First-principles data

According to AM05, P substituting for Ge (site 2 of 2) in SnSi4C3Ge2 (space group Cm) (1 in 6) has a DOS near EF (about ±0.4 eV) of 0.183 states/eV per atom.
At the r²SCAN level, NiSi2Ti (space group No. 47) shows a DOS near EF (about ±0.4 eV) of 0.477 states/eV per atom.
According to LAK, Ti3VC2N2 (space group R3m) has a DOS near EF (about ±0.4 eV) of 0.406 states/eV per atom.
According to rSCAN, Zr_W (next to 4 Ge and 6 Si) in GeSiW (space group No. 59) (x_Zr = 25%) has a DOS near EF (about ±0.4 eV) of 0.233 states/eV per atom.
According to PBE+D3(BJ), Zr substituting for Nb in SbNbS4 (space group P3m1) (1 in 4) has a DOS near EF (about ±0.4 eV) of 0.526 states/eV per atom.
According to PBE, CGeSi2 (space group No. 115) has a DOS near EF (about ±0.4 eV) of 0.186 states/eV per atom and a highest Gamma-point phonon wavenumber of the calculated cell of 603.6 cm^-1.
At the r2SCAN+rVV10 level, Cl_Se (site 2 of 4) in MoNb2Se8W (space group No. 25) (1 of 16 replaced) shows a DOS near EF (about ±0.4 eV) of 0.291 states/eV per atom.
According to PBE, rhenium ditelluride (ReTe2) (space group No. 205) (remark: doubtful) has a DOS near EF (about ±0.4 eV) of 1.028 states/eV per atom.
At the r2SCAN+rVV10 level, Ag_Ni (site 2 of 3) in Ni3PtSi4 (space group No. 6) (1 of 12 replaced) shows a DOS near EF (about ±0.4 eV) of 0.285 states/eV per atom.
According to LDA, Ba_Rb in AgF3Rb (space group No. 140) (1 of 6 replaced) has a DOS near EF (about ±0.4 eV) of 0.298 states/eV per atom.
According to PBE, W2MoN3 (space group R32) has a DOS near EF (about ±0.4 eV) of 0.536 states/eV per atom.
At the PBE level, Cl substituting for Se in Mg4P2Se (space group P4/mmm) (1 in 4) shows a DOS near EF (about ±0.4 eV) of 0.348 states/eV per atom.